r2SCAN meta-GGA predicts that a near-interface O vacancy with 2 incorporated H atoms in an amorphous Al₂O₃/bixbyite In₂O₃(001) stack (0.0 Å into the bixbyite In2O3 from interface 1) (remark: one site in one model; a metastable level in HSE06; the passivant doesn't stay bonded at the defect; a nearby site is lower; a lower state of another sort isn't counted; its depth differs with its charge; the same calculation in HSE06 missed its lab check) has a +4/+3 thermodynamic transition level with respect to the VBM of bixbyite In₂O₃ of 1.48 eV.